First-principles data

An N atom (in CH5AlN; bonded to 2 H and Al; accepting 3 H bonds from N) of the adsorbed product of the step N-AlMe2* + NH3 → N-AlMe(NH2)* + CH4 (earlier: AlMe3 monomer binds at N-H and loses Me as CH4) on Si<sub>3</sub>N<sub>4</sub>(0001) (β phase, NH<sub>2</sub>: 6.0 nm⁻², NH: 6.0 nm⁻²) (areal coverage of 0.67 per square nanometer) was studied in PBEsol ΔSCF on r2SCAN+rVV10 geometries (remark: its lab check passed, but had no case like this; the product may have lower forms), where its N 1s BE (vs. E<sub>vac</sub> of the adsorbate-free surface, one-point calibration to experiment) equals 401.81 eV and its N 1s BE shift from the substrate signal equals 1.26 eV.
An N atom (bonded to H and 2 C, and to Si of the surface) of intact adsorbed HNMe2 on dehydrated a-SiO<sub>2</sub> surface carrying free OH groups (1.4 per nm²) alongside strained, exposed Si atoms (areal coverage of 0.69 per square nanometer) was studied in PBEsol ΔSCF on r2SCAN+rVV10 geometries (remark: its lab check passed, but had no case like this; one small patch, and a learned potential made the glass; the surface is metastable, as it has a lower form), where its N 1s BE (vs. E<sub>vac</sub> of the adsorbate-free surface, one-point calibration to experiment) equals 407.50 eV.